r2SCAN gives an H interstitial near the interface of fully strained Al0.5Ga0.5N on GaN(0001) (interface 1: Ga-face GaN(0001)/Al0.5Ga0.5N, 2.7 Å into GaN, coordination: 1 N (q = +1), 3 Ga (q = -1)) (remark: one site in one model; a metastable level in HSE06; the same calculation in HSE06 missed its lab check) a Fermi level position above the GaN VBM where the stable charge state changes between 0 and -1 of 1.49 eV.
DD-RSH-CAM predicts that the P interstitial in inverse spinel SnZn2O4 [P4_122, no. 91] (remark: this charge state isn't settled) has a distance between P and its nearest neighbor O in the +5 charge state of 1.52 Å, a distance between P and its nearest neighbor O in the +3 charge state of 1.56 Å and a distance between P and its nearest neighbor O in the +1 charge state of 1.57 Å.
r²SCAN+rVV10//rev-vdW-DF2 predicts that the splitting of surface-bound SiH3Cl into adsorbed SiH2Cl and one hydrogen adatom on the silicon-terminated (112) face of tetragonal MoSi2 precovered with 8.1 chlorine atoms per square nanometer (slab area 1.24 × 10⁻¹⁴ cm² per cell) (remark: the same calculation in rev-vdW-DF2 missed its lab check on clean surfaces' barriers; the layer has a lower arrangement that the search missed; the surface itself rearranges; the layer rearranges into a higher form than its reference, and a lower one may exist; may include a further rebuilding of the surface) has an ETS relative to the gas-phase reactant of 1.45 eV and a transition-state destabilization relative to the clean surface, both energies referenced to the gas (positive = less stable) of 1.44 eV.
HSE06 ΔSCF on r²SCAN geometries gives an O atom (neighbours In at 2.07 Å (which has 6 O), In at 2.16 Å (6 O), In at 2.23 Å (6 O), In at 2.41 Å (6 O)) in amorphous In-Ga-Zn oxide (In:Ga:Zn = 4:1:1) (defect-free, quenched sample 7) (remark: not checked against measurements; a learned potential made the glass) an O 1s XPS binding energy shift vs. the mean over O atoms in the defect-free film of -0.85 eV.
ωB97M-V/SMD//B3LYP-D4 predicts that water-induced Si–O bond scission in aqueous SiF3-OSi(OH)3 (a molecular model of SiO2) (+4 explicit H2O, pure H2O, associative) (remark: this method missed its lab check) has a free energy of the Si–O bond-breaking transition state TS4 relative to the isolated reactants at 25 °C of 35.1 kJ mol⁻¹ and a G(product complex) − G(separated reactants) at 25 °C of 16.8 kJ mol⁻¹.
r²SCAN on r²SCAN+rVV10 geometries gives a surface Zn atom (bonded to 5 O, and to Cl of the adsorbate; 1.0 Å below the adsorbate-free surface's top heavy atom) beside intact adsorbed BCl3 on hydroxylated wurtzite ZnO(0001), with 5.6 bridging OH per nm² (coverage 0.92 per nm²) (remark: the slab has an unscreened polarization field; at best metastable, as a reacted form is lower; a bond of the surface opens) a ground-state QTAIM charge of Zn of 1.35 e and a final-state Bader charge of Zn, including the core-hole charge of 1.93 e.
HSE06 predicts that the Ar interstitial in rhombohedral perovskite AlLaO3 (remark: the carriers may be the host's own; r2SCAN misplaces the host's 4f levels; a lower state may be missing; the host's gap may be too narrow; this method missed its lab check) has a (+2/0) level relative to the valence band maximum of 2.41 eV and a (+2/0) level's depth below the conduction band minimum of 3.07 eV.
rev-vdW-DF2 gives an ordered monolayer of the carboxylic acid C9H18O2 (R-COOH → RCOO* + H*, R = octyl, H* on a surface anion) on pristine (110) surface of rutile TiO2 (coverage 3.49 molecules nm⁻², 2 per surface cell) (remark: this kind of calculation missed its lab check; sensitive to the slab's thickness) a d_SAM (top uncoated-surface atom to top adsorbate atom, excl. H) of 8.0 Å.